Simulation summary

When Sr2Pt3Cu (space group R-3m) is calculated with r²SCAN, the R at λ = 450 nm is 51 %, the R at λ = 550 nm is 57 %, the R at λ = 633 nm is 56 % and the R at λ = 650 nm is 56 %. When Au12Ge (space group Im-3) is calculated with r²SCAN, the minimum gold–germanium bond distance d_min is 2.82 Å. We ran r²SCAN on the Th-Pd compound Th₂Pd (space group I4/mcm) and found that its N(EF) with SOC is 0.98 per eV per atom. When TiVGaN (titanium vanadium gallium nitride) (space group P-3m1) is calculated with r²SCAN, the resistivity–mean free path product along the worst axis is 37.5 ×10⁻¹⁶ Ω m². When normal spinel Mg2TiO4 (space group Fd-3m) is calculated with r²SCAN, the CBM effective mass is 9.40 m₀. We ran r²SCAN on ErCuGe (erbium copper germanide) (space group P6₃mc) and found that its N(EF) is 0.12 per eV per atom. We ran r²SCAN on the Sc-Ni compound ScNi (space group Cmcm) and found that its CIE 1976 lightness is 79, its CIE a* is -1, its b* value is 5 and its C*ab is 5. We ran r²SCAN+rVV10 on FrNa2NbS4 (space group I-42m) and found that its mean atomic volume is 30 Å3/atom. We ran r²SCAN on CaBi2O3(TeO3) (space group R3) and found that its E_hull is 110 meV per atom, its cohesion energy is 4.20 eV atom⁻¹, its volumetric mass density is 7.15 g/cm³ and its formation energy E_f calculated with spin–orbit coupling (SOC) is -1.503 eV atom⁻¹. When BiInS₂ (bismuth indium sulfide) (space group R-3m) is calculated with r²SCAN+rVV10, the volume-normalized absorption cross section of a small nanosphere in water (400–700 nm) is 11 μm²/μm³ and the volume-normalized absorption cross section of a small nanosphere in water (700–1350 nm) is 2.3 μm²/μm³. When Cs₂GaAlSe₄ (cesium gallium aluminum selenide) (space group C2) is calculated with r²SCAN+rVV10 shifted to the HSE06 gap, the refractive index at 589 nm normal to the bc plane is 2.11, the n (E ∥ b, λ = 589 nm) is 2.12 and the refractive index at 589 nm for light polarized along c is 2.22. When the Fe-Pd-Au compound FePd₉Au₂ (space group P4/mmm) is calculated with r²SCAN, the maximum integrated spin magnetization within an atomic sphere is 3.59 μB. We ran r²SCAN on the Li-Au compound LiAu₂ (space group Cmcm) and found that its mean atomic volume is 16 Å3/atom. When Tl₂CuMnCl₆ (thallium copper manganese chloride) (space group I4/m) is calculated with r²SCAN+U, the me* in the ab plane is 0.64 m₀ and the electron effective mass me* along the c direction is 41 m₀. We ran r²SCAN on the Ta-Ru-Ga compound Ta₂Ru₃Ga (space group P4/mmm) and found that its unscreened free-electron (Drude) plasma energy is 3.80 eV, its smallest eigenvalue of the unscreened plasma frequency tensor is 0.87 eV, its ħω of the lowest plasmon is 17.09 eV, its solar-weighted absorptance of an optically thick sample is 46 %, its visible light transmittance of a 10 nm film is 17 % and its hyperbolic spectral bandwidth Δ(ħω) is 0.28 eV. When SrBiMnSbO₆ (space group Pc) is calculated with r²SCAN+U, the mean atomic volume is 13 Å3/atom.